First-principles data

* AlN, Zn–Zn complex (Zn_Al–Zn_Al), charge +1, spin 3/2, about Cs symmetry, nucleus: N with 2 Al at 1.86 to 1.92 Å and 2 Zn at 1.99 Å, 3.27 Å from the atom with the most spin: DD-PBE0 on HSE06 geometries ¹⁴N Fermi contact hyperfine constant 4.70 MHz, ¹⁴N anisotropic hyperfine constant b (A∥ = a + 2b) 7.21 MHz, e²Qq/h (¹⁴N) 4.21 MHz, N↑ − N↓ in the atom's Voronoi cell 0.538 electrons
* h-BN in P63/mmc, C on B's site next to C on N's site, at the measured lattice, charge +1, spin 1/2, about C2v symmetry, nucleus: N with 1 C at 1.36 Å and 2 B at 1.48 to 1.51 Å, 2.41 Å from the atom with the most spin, mean of 2 alike: PBEsol on HSE06 geometries ¹⁴N Fermi contact hyperfine constant 1.09 MHz, ¹⁴N anisotropic hyperfine constant b (A∥ = a + 2b) 3.19 MHz, e²Qq/h (¹⁴N) 1.58 MHz, N↑ − N↓ in the atom's Voronoi cell 0.060 electrons
* β-Si3N4 in P6_3/m, Sc at the Si position (Sc_Si), charge 0, spin 1/2, about Cs symmetry, nucleus: N with 3 Si at 1.75 to 1.77 Å, 2.83 Å from the atom with the most spin, mean of 2 alike: r²SCAN on HSE06 geometries (remark: in a test radical the isotropic part was over 25% off the all-electron value) ¹⁴N Fermi contact hyperfine constant 9.41 MHz, ¹⁴N anisotropic hyperfine constant b (A∥ = a + 2b) 6.24 MHz
* wurtzite GaN in P63mc, Au on Ga's site, charge 0, spin 1, about Cs symmetry, nucleus: N with 3 Ga at 1.93 to 1.95 Å and 1 Au at 2.20 Å, 2.2 Å from the atom with the most spin, mean of 2 alike: hybrid DFT (HSE06) (remark: the ground state is unsure) ¹⁴N Fermi contact hyperfine constant 17.6 MHz, ¹⁴N anisotropic hyperfine constant b (A∥ = a + 2b) 9.90 MHz, e²Qq/h (¹⁴N) 2.75 MHz, EFG asymmetry parameter η 0.10, N↑ − N↓ in the atom's Voronoi cell 0.414 electrons, l = 0 projected spin population in the atom's PAW sphere 0.017 electrons